{"compound": "CsK2Mg3F9", "space_group": "Cmcm", "method": "r²SCAN+rVV10", "net magnetic moment μ [μB per atom]": 0.00}
{"compound": "LiF", "space_group": "Pnma", "method": "r2SCAN meta-GGA", "formation energy per atom [eV per atom]": -3.10, "experiment": "LiF (rock salt, Fm-3m): formation enthalpy -616 kJ/mol"}
{"compound": "orthorhombic Ca₃Cu₃Hf₈SrTe₆Y₂", "space_group": "Cmmm, No. 65", "method": "r2SCAN meta-GGA", "density [g/cm3]": 7.75, "energy relative to the most stable decomposition products [meV atom⁻¹]": 52, "cohesive energy [eV per atom]": 4.98, "DOS at EF [per eV per atom]": 0.36}
{"compound": "rhombohedral MoO₆Sr₃", "space_group": "R3̄, No. 148", "system": "Hᵢ", "method": "derived from HSE06, and from the study of a defect (r²SCAN, against HSE06's band edges, with one trapped carrier's self-interaction removed), and from the study of a defect (r²SCAN, against HSE06's band edges)", "H⁺ formation energy at the hydrogen donor level [eV]": 0.50}